Calculated properties

At the r2SCAN+rVV10 level, a single C adatom on Rh(110) (remark: this method missed its lab check on barriers; the slab's magnetism may be an artefact) shows a hopping diffusion barrier in the easiest direction of 0.827 eV and a hopping diffusion barrier in the second easiest direction of 0.879 eV.
According to harmonic transition-state theory on r2SCAN+rVV10//rev-vdW-DF2, the reaction HI* → H* + I* on Mo(110) precovered with 1.7 C6H6 per nm² (1.75 nm² cell) (remark: the same calculation in rev-vdW-DF2 missed its lab check on clean surfaces' barriers) has a log10 of the forward rate constant in s⁻¹ (200 °C) of 12.8, a log10 of the forward rate constant in s⁻¹ (300 °C) of 12.9, a log10 of the forward rate constant in s⁻¹ (400 °C) of 12.9 and a log10 of the backward rate constant in s⁻¹ (300 °C, per site at unit coverages) of -10.5.
At the DFT (r2SCAN) level, a (001) slab of tetragonal NbAs (niobium monoarsenide) in I41md (NbAs-type structure, 17.6 Å slab, relaxed in the 1×1 cell, cut between atomic planes 1.97 Å apart, with Nb outermost on one side and As on the other, on the side cut with As outermost, for the outermost As atom) (remark: r2SCAN probably overstates the clean faces' magnetism; the clean faces are a reconstruction, which may need heat to form) shows an outward displacement from the bulk site of 0.04 Å, a lateral displacement from the bulk site of 0.00 Å, a Bader charge of -0.86 e and a shortest As-Nb distance of 2.64 Å.
According to harmonic transition-state theory on RPBE//rev-vdW-DF2, the reaction SiH3N(CH3)2* → SiH2N(CH3)2* + H* on Co/Si-terminated CoSi(100) precovered with 4.3 PF3 per nm² (1.17 nm² cell) (remark: an adsorbed state may be short-lived; may be too fast, as any rise to the separated fragments isn't counted) has a log10 of the forward rate constant in s⁻¹ (200 °C) of 9.4, a log10 of the forward rate constant in s⁻¹ (300 °C) of 9.8 and a log10 of the forward rate constant in s⁻¹ (400 °C) of 10.1.
According to LAK on r2SCAN geometries, bismuth-doped P6₃mc GaN with 1.39% substitution on the nitrogen sublattice (6.1×10²⁰ dopant atoms/cm³) (periodic array of neutral dopants, at the undoped r2SCAN lattice, no spin-orbit coupling) (remark: not checked against measurements) has a calculated mean energy of the impurity band in the gap (above the valence band edge) of 1.02 eV, a calculated bottom of the impurity band in the gap (above the valence band edge) of 0.91 eV, a calculated top of the impurity band in the gap (above the valence band edge) of 1.12 eV, a filling of the impurity band in the gap of 100 %, a share on Bi of the impurity band in the gap of 34 % and a share on Bi's neighbors of the impurity band in the gap of 19 %.
At the r2SCAN+rVV10//rev-vdW-DF2 level, the reaction [Cu(Me-amd)]2(g) → 2 Cu(s) + 7/2 C(s) + 2 N2(g) + 9/2 CH4(g) (Me-amd: N,N'-dimethylacetamidinate) (remark: this method missed its lab check, putting depositions too far uphill) shows an electronic reaction energy of -4.01 eV, a reaction free energy with each gas at 1 bar (200 °C) of -8.01 eV, a reaction free energy with each gas at 1 bar (300 °C) of -8.75 eV and a reaction free energy with each gas at 1 bar (400 °C) of -9.47 eV.
According to HSE06-D3//r2SCAN+rVV10, HCOOH on bare C-type (bixbyite) In2O3(111) (coverage 0.56 per nm², intact) (remark: at best metastable, as a reacted form is lower in r2SCAN+rVV10; a bond of the surface opens) has an adsorption energy (negative if bound) of -1.17 eV.
According to PBEsol ΔSCF on r2SCAN+rVV10 geometries, a surface Mg atom (bonded to 5 O, and to Al of the adsorbate; 0.1 Å below the adsorbate-free surface's top heavy atom; one of 2 alike) beside the adsorbed product of the step AlMe3 → AlMe2* + Me* on bare MgO(100) surface (coverage 0.71 per nm²) (remark: its lab check passed, but had no case like this; its calibration, in a metal, may not carry over; the product may have lower forms) has a core-level Mg 2p3/2 binding energy (from the vacuum level of the adsorbate-free surface, calibrated to one measured line) of 53.44 eV.
At the LDA on r2SCAN+rVV10 geometries level, a free-standing wurtzite (P6_3mc) AlN(0001) slab with 7 cation layers (2×2 cell, with 3 × (OH⁻ added on the positive face and H⁺ added on the negative face), doped with 1 In for Al per 33 Å² cell, dopants in the outermost cation layer at the polarization's positive face) (remark: not checked against measurements) shows a solution energy (taking up wurtzite InN and giving off wurtzite AlN) of -0.449 eV per In.
At the ωB97M-V/SMD//B3LYP-D4 level, the transition state of OH⁻-mediated Ta-O bond scission in TaO(OH)2-OTaO(OH)2 (a Ta2O5 cluster model) in aqueous solution (2 further explicit waters, etchant at 1 mol/L, hydrolysis; at this point: Ta-O breaks and H transfer) shows a Ta-O Wiberg bond order (bond to the leaving group) of 0.05, an intrinsic atomic orbital charge on the central Ta of 1.91 e and an intrinsic atomic orbital charge on the leaving O of -0.84 e.
At the ωB97X-D3(BJ) level, the TS of the protolysis HfCl2F2(g) + HF(g) → HfClF3(g) + HCl(g) (singlet path) shows a Hf-Cl distance (breaking bond) of 2.63 Å, a Hf-Cl Mayer bond order (breaking bond) of 0.53, a H-F distance (breaking bond) of 1.22 Å, a H-F Mayer bond order (breaking bond) of 0.36, a Hf-F distance (forming bond) of 2.10 Å and a Hf-F Mayer bond order (forming bond) of 0.56.
According to HSE06 on r2SCAN+rVV10 geometries, wurtzite-type AlN with yttrium substituted on 33.3% of the cation sites ((0001) film at 0% biaxial strain, one quasi-random Al32Y16N48 cell, lowest unconstrained path found for polarization reversal in 48 formula units) has a calculated band gap (at the transition state) of 3.83 eV.
According to rev-vdW-DF2, gaseous Mg(C9H15BN)2 (C9H15BN has SMILES CC1=CB(N(C)C)C=C(C)[CH-]1) (from the crystal with space group P21/c, 2 formula units per primitive cell) has a dipole moment of 0.49 D, a lowest harmonic wavenumber of 9 cm-1, a mean Mg-B bond length of 2.454 Å and a mean Mg-C bond length of 2.395 Å.
At the r2SCAN with half a core hole level, an O atom (neighbours Ga at 1.90 Å (which has 5 O), In at 2.10 Å (6 O), In at 2.15 Å (6 O)) in amorphous In-Ga-Zn-O (In:Ga:Zn = 3:2:1) (defect-free, quenched sample 3, 1 eV broadening, energy scale calibrated to ZnO's measured peak) (remark: such values missed their lab check; a learned potential made the glass) shows an onset of the O K-edge absorption (where the cross-section reaches 0.25 Mb) of 531.36 eV, a centroid of the O K-edge absorption (over 528 to 548 eV) of 538.67 eV, a peak energy of the O K-edge absorption (1st of 2 peaks) of 533.7 eV and a peak energy of the O K-edge absorption (2nd of 2 peaks) of 540.0 eV.
According to r2SCAN on HSE06 geometries, Zn_Si in 3C-carborundum in F-43m (3C polytype, charge -1, spin 1/2, about C3v symmetry, nucleus: C with 4 Si at 1.87 to 1.90 Å, 6.35 Å from the atom with the most spin, mean of 3 alike) has a net spin on the atom (in its Voronoi cell) of 0.013 electrons.
According to harmonic transition-state theory on rev-vdW-DF2, the reaction CoCp(CO)* → Co(Cp)* + CO* on Co(0001) (remark: this method missed its lab check on barriers) has a log10 of the forward rate constant in s⁻¹ (200 °C) of 9.2, a log10 of the forward rate constant in s⁻¹ (300 °C) of 9.9, a log10 of the forward rate constant in s⁻¹ (400 °C) of 10.4 and a log10 of the backward rate constant in s⁻¹ (300 °C, per site at unit coverages) of 10.4.
At the PBEsol ΔSCF on r2SCAN+rVV10 geometries level, an F atom (no bond to the surface; accepting 3 H bonds from N) of reacted HF (split into F (with no bond to the surface) and H (on N)) on GaN(10-10) surface with every topmost Ga capped by one NH2 and every topmost N by one H (coverage 1.01 per nm²) (remark: not checked against measurements; other products may be lower) shows a core-level F 1s binding-energy shift (relative to F bonded to H in gaseous HF) of -7.41 eV.
At the rev-vdW-DF2 level, an ordered monolayer of the phosphonic acid C11H23O3P (R-PO(OH)2 → RPO3H* + ½ H2, R = undec-10-enyl) on bare W(110) (4.72 molecules per nm², 1 per cell) (remark: this kind of calculation missed its lab check; such changes were mostly too negative) shows a change in work function on coating of -2.77 eV.
According to r2SCAN+rVV10//rev-vdW-DF2, SiCl2CH2CHCH2* dissociation into CH2CHCH2* and SiCl2* on the Co/Si-terminated CoSi2(110) surface (remark: the same calculation in rev-vdW-DF2 missed its lab check) has an activation barrier from the adsorbed reactant of 1.13 eV.
According to HSE06 on r2SCAN geometries, an O atom (bonded to 1 Ga and 2 Zn; 1.79 Å from the defect) at an O vacancy holding two H (charge +2; as one H on metal and a hydroxyl; the missing O was bonded to 2 Ga and 2 Zn; nearest metals Ga at 1.9 Å, Zn at 1.9 Å, Ga at 2.4 Å, Zn at 2.5 Å and Zn at 3.3 Å) in non-crystalline Ga-Zn oxide of metal composition Ga:Zn = 2:1 (remark: such values missed their lab check; a learned potential made the glass) has a quadrupole coupling C_Q of ¹⁷O of 4.10 MHz.
According to binary-encounter-Bethe (BEB) theory on Hartree-Fock orbitals with an ωB97M-V threshold, gaseous MnO3 (name: manganese trioxide) (remark: not checked against measurements; its ionization threshold is unsure) has a total electron-impact ionization cross section at 20 eV of 1.10 Å² and a total electron-impact ionization cross section at 30 eV of 3.04 Å².
At the ωB97M-V//ωB97X-D3(BJ) level, the gas-phase dissociation P(NH2)(OtBu)2⁺ → P(NH2)(OtBu)⁺ + OtBu (remark: not checked against measurements) shows a dissociation energy at 0 K of 2.32 eV.
At the DD-RSH-CAM level, Ag_Hf in HfZrO4 (hafnium zirconate) in Cmmm shows an emission width at 300 K (electron capture at charge -2) of 0.76 eV.
According to optB88-vdW//rev-vdW-DF2, HCOO adsorbed on Ru(10-15) precovered with 1.2 dmbd per nm² (1.69 nm² cell, dmbd: 2,3-dimethylbutadiene) (remark: the same calculation in rev-vdW-DF2 missed its lab check on clean surfaces) has a formation energy (against H2O(g), CH4(g) and H2(g)) of -0.13 eV.
According to HSE06 ΔSCF on r2SCAN+rVV10 geometries, a surface O atom (bonded to Si, and to Hf of the adsorbate; 0.3 Å below the adsorbate-free surface's top heavy atom) beside the adsorbed product of the step O-Hf(NEtMe)3* + H2S → O-Hf(NEtMe)2(SH)* + HNEtMe (earlier: Hf(NEtMe)4 binds at O-H and loses NEtMe as HNEtMe) on α-cristobalite SiO2 (101) with silanol number αOH = 4.9 nm⁻² (single silanols) (coverage 0.61 per nm²) (remark: its lab check passed, but had no case like this; the product may have lower forms) has a core-level O 1s binding energy (from the vacuum level of the adsorbate-free surface, calibrated to one measured line) of 536.35 eV and a core-level O 1s binding-energy shift (relative to the substrate's own line) of -1.60 eV.
According to rev-vdW-DF2, atomic N adsorbed on Al/Cu-terminated η2-CuAl(001) (axes b < c < a) has a shortest bond from adsorbate N to surface Al of 1.81 Å and a shortest bond from adsorbate N to surface Cu of 2.15 Å.
At the r2SCAN+rVV10 level, one P atom on free-standing monolayer 1H-WS2 with one S vacancy in the upper face (remark: bonds of the sheet break open; new bonds form within the sheet; a lower path may be missing; the atom probably desorbs more easily than it passes) shows a zero-point correction to the barrier to pass through the sheet from where it lands (from above) of -0.01 eV.
According to DD-PBE0, low-density a-InGaZnO4 (5.53 g/cm³) with interstitial O (at a site where it rests at charge 0 as a peroxide ion, with O bonded to Zn at 1.89 Å, In at 2.10 Å, and O bonded to Ga at 1.88 Å, Zn at 2.13 Å, Fermi level at the conduction band minimum, against ½O2) (remark: a learned potential made the glass; not checked against measurements, and a related check on crystals missed; one site in one model) has a formation energy (charge -2) of -2.01 eV.
At the HSE06 (partly with r2SCAN force constants) + T-matrix and Boltzmann transport level, Ga_Zn in zinc-blende ZnSe (charge +1, no free-carrier scattering, 1e20 defects/cm³) (remark: the same calculation in r2SCAN missed its lab check on dopants that give free carriers; the defect's scattering is probably a little low) shows a lattice thermal conductivity at 300 K (with only the defect's force-constant change) of 16.2 W/(m K).
At the HSE06 ΔSCF on r2SCAN geometries level, a Zn atom (with a share of the trapped electrons; neighbours O at 1.92, 2.05 and 2.29 Å; nearest metal Ga at 2.33 Å; 4.18 Å from the defect) at interstitial H (charge -1; as a hydroxyl; nearest metals Zn at 2.4 Å, Zn at 2.4 Å, Zn at 2.5 Å, Zn at 2.6 Å and Ga at 2.7 Å) in non-crystalline Ga-Zn oxide of metal composition Ga:Zn = 1:1 (remark: not checked against measurements; a learned potential made the glass; metals trap two of the electrons; includes a lasting rearrangement of the glass; without the cell's charged background, about 0.2 eV higher per unit of positive charge) shows a core-level Zn 2p binding-energy shift (relative to its element's mean in the defect-free film) of -0.19 eV.
According to HSE06 on r2SCAN geometries, a Zn atom (bonded to 4 O; 2.83 Å from the defect) at an O vacancy holding one H (charge +1; as H on metal; the missing O was bonded to 2 In and 2 Zn; nearest metals Zn at 1.7 Å, In at 2.0 Å, In at 2.6 Å, Zn at 2.8 Å and Zn at 3.0 Å) in amorphous In-Ga-Zn-O (In:Ga:Zn = 5:1:6) (remark: such values missed their lab check; a learned potential made the glass) has a quadrupole coupling C_Q of ⁶⁷Zn of 44.0 MHz.
At the B3LYP-D4/C-PCM with 12 explicit outer waters level, [VO(C2H4NO2)(H2O)3]⁺(aq) (octahedral, doublet, ligand bound by 1 amine N and 1 carboxyl O; ligand, in any protonation state: glycinate) shows a mean bond length from V to the ligand's carboxyl O of 1.965 Å, a mean bond length from V to the ligand's amine N of 2.119 Å, a mean bond length from V to oxo of 1.595 Å, a mean bond length from V to water of 2.144 Å, a number of hydrogen bonds donated to the outer waters of 7 and a number of hydrogen bonds accepted from the outer waters of 4.